Simulation summary

| crystal | symmetry | system | functional | mean clamped-ion dielectric constant |
|---|---|---|---|---|
| Cs2HgPo2 | C2/m | +1.5% uniaxial strain along [001], other dimensions held | GGA-PBEsol | 5.936 |